Calculations on the reaction Ge-Ge + CH3OH → Ge-OCH3 + H-Ge of one molecule with one Ge-Ge bond in GeSe in non-crystalline form (at one 2.55 Å bond selected for low transition-state energy, attacked Ge coordinated by 1 Se and 3 Ge, leaving Ge by 3 Se and 1 Ge, its other bonds at 110°, 110° and 127° to the breaking bond) with PBE0-D3(BJ) on r2SCAN+rVV10 geometries (remark: a learned potential made the glass; the highest of 2 saddles; a higher saddle may lie on the way) yield a calculated gap of the cell at Γ (at the transition state) of 1.95 eV.

Calculations on the band of the symmetric Mo-F stretch of F bonded to two Co and Mo (mixed with the symmetric Co-F stretch of F bonded to two Co and Mo; one mode per cell) at the reacting site after the step MoF6 → MoF5* + F* on clean Co(0001) (supercell cross-section 0.8 nm²) with r2SCAN+rVV10 (remark: not checked against measurements; the product may have lower forms) yield an infrared intensity (per cell, field normal to the surface) of 0.8 km/mol.

Calculations on one H2 molecule in Y$_{2}$O$_{3}$ in non-crystalline form (at one cell's bottleneck, in a ring of 5 Y and 5 O atoms, centred 1.3 Å from the nearest atom of the undisturbed glass, closest contact H to O 1.81 Å) with r2SCAN on r2SCAN+rVV10 geometries (remark: not checked against measurements; a learned potential made the glass; bonds of the glass change; for the intact gas, which may also react with the glass) yield a barrier to permeation (highest point of the easiest path through the glass, relative to the free gas) of 1.65 eV and a barrier to diffusion (highest point of the easiest path through the glass, relative to the lowest site) of 1.59 eV.

With optB88-vdW//rev-vdW-DF2, we obtain for CHOH on Ru(0001) at an initial Cp coverage of 1.3 nm⁻² (cell cross-section 1.59 nm^2) (remark: the same calculation in rev-vdW-DF2 missed its lab check on clean surfaces; an adsorbed state may be short-lived; the clean surface's cell may differ in width) a change in adsorption energy from the clean surface (positive if weaker) of 0.01 eV.

With r2SCAN molecular dynamics, we obtain for the recoil ejection of HfCl from the surface of rearranged form of bare monoclinic HfO2(001), then modified (added HCl: 0.9 per nm²) (single trajectory, E$_{recoil}$ = 18.75 eV, HfCl with its bridging ligands kicked collectively along the outward normal, 5 Hf–O + 1 Cl–Hf bonds to the surface, Hf depth 1.97 Å below the top atom, cell area 1.06 nm², 0 K, leaving fragment = kicked atoms + ligands still attached − any lost) a force pulling the departing fragment back (at 112.3 fs) of 3.87 eV/Å, a force pulling the departing fragment back (at 137.8 fs) of -0.03 eV/Å, a force pulling the departing fragment back (at 166.3 fs) of 2.34 eV/Å, a force pulling the departing fragment back (at 200.8 fs) of 2.46 eV/Å and a force pulling the departing fragment back (at 239.8 fs) of 1.23 eV/Å.

Calculations on the reaction 2 N(surface) + 3 H2O(g) → 3 O(surface) + 2 NH3(g) on initially bare GaN(10-10), after replacing 2 N by 3 O at 4.1 places per nm² (0.99 nm^2 surface supercell) with HSE06//r2SCAN+rVV10 (remark: not checked against measurements) yield a mean reaction energy (from zero up to this coverage) of -2.69 eV and a mean reaction energy (from 3.0 per nm² up to this coverage) of -2.54 eV.

With RPBE//rev-vdW-DF2, we obtain for the reaction Mo((CH3)3CN)2(N(CH3)2)2* → Mo((CH3)3CN)2(N(CH3)2)* + N(CH3)2* on Si-terminated tetragonal MoSi2(112) precovered with 3.6 I per nm² (cell cross-section 1.65 nm^2) (remark: no saddle was found on the path; the reactant is unbound in this method, so this means little) an energy of the proposed path's top above the adsorbed reactant of 1.11 eV.

With r²SCAN, we obtain for a-SnO$_{2}$ with interstitial H (realization no. 3 of the 156-atom cell, electron chemical potential at the CBM, atomic reference ½H$_{2}$) (remark: a learned potential made the glass; not checked against measurements) a formation energy at the most stable site (charge +1) of -1.91 eV and a formation energy at the most stable site (charge -1, counting only the hydride at -1) of 0.86 eV.

Calculations on an In atom (bonded to 5 O; 3.78 Å from the defect) at an O vacancy holding one H (charge -1; as H on metal; the missing O was bonded to 4 In; nearest metals In at 1.7 Å, In at 2.4 Å, In at 2.4 Å, In at 2.8 Å and Zn at 3.4 Å) in amorphous oxide of In and Zn in the atomic ratio 5:1 with r²SCAN (remark: such values missed their lab check, which had only other elements; a learned potential made the glass; metals trap two of the electrons, and in HSE06 such forms are almost never as stable as charge +1) yield a quadrupole coupling C_Q of ¹¹⁵In of -328 MHz and a field-gradient asymmetry η of 0.39.

With LAK on r2SCAN geometries, we obtain for Hg-doped InAs (F-43m, 6.25% of In sites substituted, 1.1×10²¹ cm⁻³) (regular array of uncharged dopant atoms, r2SCAN+rVV10-optimized cell of the undoped host, spin-orbit effects omitted) (remark: the same calculation in HSE06 missed its lab check) a calculated change in the band gap on doping (between the host-like band edges) of -0.142 eV.

Calculations on an O atom (bonded to H and C, and to Ir of the surface) of intact adsorbed tBuOH on clean Ir(111) (coverage = 0.98/nm2) with RPBE ΔSCF on r2SCAN+rVV10 geometries (remark: not checked against measurements) yield a core-level O 1s binding-energy shift (relative to O bonded to H and C in gaseous tBuOH, after adding the adsorbate-free surface's work function) of -0.48 eV.

Calculations on an In atom (bonded to 5 O and 1 H; to 6 O without the defect; 2.08 Å from the defect) at an O vacancy holding one H (charge +1; as H on metal; the missing O was bonded to 3 In and 1 Zn; nearest metals In at 2.0 Å, Zn at 2.2 Å, In at 2.2 Å, In at 2.7 Å and Zn at 3.3 Å) in amorphous oxide of In and Zn in the atomic ratio 2:1 with HSE06 on r2SCAN geometries (remark: such values missed their lab check, which had only other elements; a learned potential made the glass) yield a quadrupole coupling C_Q of ¹¹⁵In of 159 MHz.

Calculations on the reaction In-O + NH3 → In-NH2 + H-O of one molecule with one In-O bond in In$_{2}$O$_{3}$ in non-crystalline form (at a 2.15 Å bond chosen for low product energy, attacked In: 6 O, leaving O: 4 In at 95°, 103° and 124° to the bond) with r2SCAN+rVV10 (remark: this method missed its lab check on reaction energies; a learned potential made the glass; other bonds change too; the search is unsure in glasses with a metal) yield a free energy of reaction (each gas at 1 bar, 25 °C) of 0.68 eV, a free energy of reaction (each gas at 1 bar, 400 °C) of 1.36 eV and a free energy of reaction (each gas at 1 bar, 900 °C) of 2.22 eV.

Calculations on the band of the bend of CH bonded to two C and Hf (mixed with the C-C stretch of CH bonded to two C and Hf; the highest in wavenumber of 6 such; 2 modes per cell) at the reacting site after the step Si-H* + HfCp(NMe2)3 → Si-Hf(C5H5)(NMe2)2* + HNMe2 on Si(100)-(2×1)-H phase with all dimers doubly occupied as H–Si–Si–H (supercell cross-section 1.2 nm²) with r2SCAN+rVV10 (remark: the product may have lower forms) yield a share of the named motion in the band of 53 %.

Calculations on an extra O atom in amorphous Ti42C17N41 (in one cell, at the most stable site, with nearby atoms Ti 1.87, Ti 1.99, Ti 2.01, Ti 2.25 Å away) with r²SCAN (remark: a learned potential made the glass) yield a vibrational frequency of O in the fixed host (lowest of three modes) of 331 cm⁻¹, a vibrational frequency of O in the fixed host (middle of three modes) of 464 cm⁻¹ and a vibrational frequency of O in the fixed host (highest of three modes) of 665 cm⁻¹.

Calculations on oxygen interstitial near the heterointerface of an amorphous SiO$_{2}$ film on amorphous InGaZnO$_{4}$ (1.8 Å into the amorphous InGaZnO4 from interface 1, bonded to 1 In + 1 Si + 1 Zn at charge +2, bonded to 1 In + 1 Si + 1 Zn at charge -2, Fermi level at the VBM of amorphous InGaZnO4, against O2 molecules) with r²SCAN (remark: one site in one model; the defect moves or rebonds away from this site; not converged with the cell's size; not checked against measurements) yield a formation energy (charge +1) of 0.13 eV and a formation energy (charge 0) of 0.69 eV.

Calculations on a Ga atom (bonded to 5 O at 1.90 to 1.99 Å) in amorphous oxide of In and Ga in the atomic ratio 1:5 (undefected host, quenched structure no. 6) with r²SCAN (remark: such values missed their lab check; a learned potential made the glass; the sign means little, as η is near 1) yield a quadrupole coupling C_Q of ⁷¹Ga of -10.5 MHz and a field-gradient asymmetry η of 0.91.

Calculations on an ordered monolayer of the thiol C6H5F9S (R-SH → RS* + H*, R = 1H,1H,2H,2H-perfluorohexyl, H* on a surface anion) on bare monoclinic ZrO$_{2}$($\bar{1}$11) substrate with optB88-vdW on rev-vdW-DF2 geometries (remark: this kind of calculation missed its lab check; at one density or more, protons moved, so the layer isn't quite the equation's product) yield a packing density with the lowest energy per molecule (out of 2.25 and 3.38) of 2.25 molecules/nm².

With r2SCAN ΔSCF on r2SCAN+rVV10 geometries, we obtain for a Cl atom (in ClF; bonded to F, and to Pt of the surface) of reacted ClF3 (split into ClF (on Pt) and 2 × F (on Pt)) on bare Pt(111) (coverage 0.94 per nm²) (remark: its lab check passed, but had no case like this; other products may be lower) a core-level Cl 2p3/2 binding energy (from the Fermi level, calibrated to one measured line) of 199.46 eV.

Calculations on (100)-oriented t-Hf$_{0.5}$Zr$_{0.5}$O$_{2}$ (P42/nmc) between two ruthenium (0001) electrodes shorted together (8 cation planes thick, ordered alloy, clamped to the polar phase's lattice, pseudocubic indices, fourfold axis in the plane along the polar phase's long axis, hcp Ru strained to fit the film, abrupt single-domain model) with TASK on r2SCAN+rVV10 geometries (remark: not checked against measurements; the electrode is strained by up to 5.9%) yield an out-of-plane electric field in the film (magnitude) of 0.4 MV/cm.

Calculations on the reaction H2S(g) → S(surface) + H2(g) on S/Nb(110) with 13.0 S atoms nm⁻² adsorbed on the originally clean surface (0.92 nm^2 surface supercell) with rev-vdW-DF2//r2SCAN+rVV10 (remark: r2SCAN+rVV10 missed its lab check; a rebuilt layer, which a real surface needn't reach) yield a mean reaction energy (from zero up to this coverage) of -2.52 eV.

Calculations on the band of the O-H stretch of OH bonded to Hf (the 2nd highest in wavenumber of 3 such; one mode per cell) at the reacting site before the step Hf-O-H* + Zr(NMe2)4 → Hf-O-Zr(NMe2)3* + HNMe2 (earlier: HfCl4 binds at O-H and loses Cl as HCl, then H2O replaces the grafted group's Cl with OH, releasing HCl (three times)) on hydroxylated α-cristobalite SiO$_{2}$(101) (single silanols, 4.9 OH/nm²) (supercell cross-section 1.6 nm²) with r2SCAN+rVV10 yield a mean length of the stretching bonds of 0.959 Å and a Cartesian force constant between the bond's two atoms (along the bond) of 51.2 eV/Å².

Calculations on adsorbed CO on clean NiO(100) (adsorbed without dissociation, 0.73/nm²) with rev-vdW-DF2//r2SCAN+rVV10 (remark: not checked against measurements; no Hubbard U) yield an adsorption energy (negative if bound) of -1.00 eV.

Calculations on an added Si atom (bonded to 1 C at 1.98 Å and 3 Si at 2.18 to 2.32 Å; 2.0 Å into the 4H-SiC from the interface) at Si on C's site (charge 0; 2.0 Å into the 4H-SiC from the interface) in a stack of 4H-SiC(11$\bar{2}$0) with an overlayer of SiO$_{2}$ with HSE06 ΔSCF (remark: atoms' shifts narrowly missed their lab check; one small model of the interface; the frozen core made Si's shifts 12% too large in test molecules) yield a core-level Si 2p binding-energy shift (relative to the mean line inside the 4H-SiC without the defect) of -1.74 eV.